1. TlTe(100) (Fm-3m, #225): r2SCAN meta-GGA surface energy σ 0.18 J/m2
2. VO (P63/mmc), (10-10) surface: r2SCAN meta-GGA surface energy σ 1.84 J/m2